Computed values

Ca3ZnO4 (space group Pm) by r2SCAN meta-GGA → CBM effective mass 0.38 m0
beta-Mo2HfO8 (space group #15), under uniaxial strain of +3% in the [100] direction by r2SCAN+SOC → atomic volume 13 Å^3/atom
In2GaAl3P6 (space group P3m1) by Hartree-Fock → calculated Eg 7.5 eV
RuAl3 intermetallic (space group #15) by PET-OMAD-S (machine-learned potential) → E_f -0.4 eV per atom
ZrTiSe4 (space group C2/m) by optB86b-vdW → mean density of states in a window of roughly ±0.2 eV centred on EF 0.189 states/eV per atom
Na2MgHgF6 (sodium magnesium mercury fluoride) (space group #146), under uniaxial strain of -1% in the [1-100] direction by G0W0+BSE → binding energy of the lowest Q = 0 exciton 1.798 eV, energy of the first bright exciton 4.976 eV, n_BSE(589 nm) 1.523
Ba2GaVO6 (space group Fm-3m) by PET-OMAD-S (machine-learned potential) → atomic volume 12 Å^3/atom
TiMoSi2 (titanium molybdenum silicide) (space group #71) by HSE12+SOC → mean density of states in a window of roughly ±0.2 eV centred on EF 0.403 states/eV per atom, average electron speed at the Fermi level 6.716 10⁵ m/s